DFT results

Calculations on TlCdRhF6 in P312 with rMS-RPBEl yield a conduction-band effective mass of 1.81 m_0.
Calculations on Be3CdS3Se in R3m, no. 160 with DFT (PBEsol) yield a conduction-band effective mass of 0.39 m_0.
With DFT (PBEsol), we obtain for HfTeF2 in R3m, no. 160 (remark: doubtful) a conduction-band effective mass of 0.91 m_0.
With r²SCAN+rVV10+SOC, we obtain for ordered W0.5Mo0.5Se1.25Te0.75 in P3m1, no. 156 a conduction-band effective mass of 0.78 m_0.
Calculations on ordered MoS0.5Se0.5Te in R3m, no. 160 with r²SCAN+rVV10 yield a conduction-band effective mass of 0.86 m_0.
Calculations on GdLiO2 in R-3m, no. 166 with HSE12s yield a conduction-band effective mass of 0.50 m_0.
With AM05, we obtain for ordered Ca0.8Sr0.2O in I4/m, no. 87 (remark: doubtful) a conduction-band effective mass of 0.55 m_0.
Calculations on Li4NCl in R-3m, no. 166 (biaxially strained by +1% in the (0001) plane, cell otherwise fixed) with DFT-LDA yield a conduction-band effective mass of 0.42 m_0.
With DFT (PBEsol), we obtain for MgIn2TiO6 in R3, no. 146 a conduction-band effective mass of 0.38 m_0.
Calculations on AlAsO4 in I4_1md, no. 109 with hybrid DFT (HSE06) yield a conduction-band effective mass of 0.35 m_0.
Calculations on LiFeF6 in R-3, no. 148 with AK13 (remark: doubtful) yield a conduction-band effective mass of 8.36 m_0.
With DFT-LDA, we obtain for AgCuZnSiTe3Se in P1 (remark: doubtful) a conduction-band effective mass of 0.07 m_0.
With DFT (r2SCAN), we obtain for ordered Cs0.5K0.25Rb0.25CaSb in I4mm, no. 107 a conduction-band effective mass of 0.64 m_0.
With rMS-RPBEl, we obtain for YSc2In3N6 in P-3m1, no. 164 a conduction-band effective mass of 0.36 m_0.
Calculations on Ga2B3P5 in Imm2, no. 44 with TASK yield a conduction-band effective mass of 0.30 m_0.
Calculations on ordered Cs0.25K0.75Cl in Cmmm, no. 65 with DFT (r2SCAN) yield a conduction-band effective mass of 0.45 m_0.
Calculations on ZnAl4As4S in R3m, no. 160 with DFT-LDA yield a conduction-band effective mass of 0.17 m_0.
With TASK, we obtain for NaAgTl2S2Se2 in C2, no. 5 a conduction-band effective mass of 0.18 m_0.
Calculations on Mg2Cd2STe3 in Cm with hybrid DFT (HSE06) yield a conduction-band effective mass of 0.17 m_0.
Calculations on RbLiSnCl6 in P312, no. 149 with r²SCAN+D3(BJ) yield a conduction-band effective mass of 1.08 m_0.
With PBEsol+D3(BJ), we obtain for AgAuInBS4 in I-4, no. 82 a conduction-band effective mass of 0.11 m_0.
Calculations on AgAu3Br3I in Cm with DFT (PBEsol) yield a conduction-band effective mass of 0.72 m_0.
With AM05, we obtain for Sr4SbBiO in I4mm, no. 107 a conduction-band effective mass of 0.20 m_0.
With revTPSS, we obtain for CaMgSe2 in Cmcm, no. 63 a conduction-band effective mass of 0.25 m_0.
Calculations on SrSnBr6 in Fm-3m with DFT (PBEsol) yield a conduction-band effective mass of 0.31 m_0.
Calculations on ordered Mg0.5Cd0.5Pb2SSe2 in Cm, no. 8 with DFT (r2SCAN) (remark: doubtful: two programs disagree under PBEsol) yield a conduction-band effective mass of 0.26 m_0.
With DFT-LDA, we obtain for CdZn2S3 in I-4m2, no. 119 ((001) biaxial strain, ε = +2.25%) a conduction-band effective mass of 0.14 m_0.
Calculations on Li2ZnGeS4 in I-42m, no. 121 with DFT (r2SCAN) (remark: doubtful) yield a conduction-band effective mass of 0.42 m_0.
Calculations on ordered Cd0.5Zn0.5Sn0.5Ge0.5Se2 in Pm, no. 6 with DFT (PBEsol) yield a conduction-band effective mass of 0.21 m_0.
Calculations on ordered Rb0.75K0.25H in Cmmm, no. 65 with hybrid DFT (HSE06) (remark: doubtful) yield a conduction-band effective mass of 0.49 m_0.
With DFT (PBEsol), we obtain for Mg2ZnSSeTe in C2, no. 5 a conduction-band effective mass of 0.18 m_0.
With DFT (PBEsol), we obtain for BaScGeF in P4/nmm, no. 129 a conduction-band effective mass of 2.30 m_0.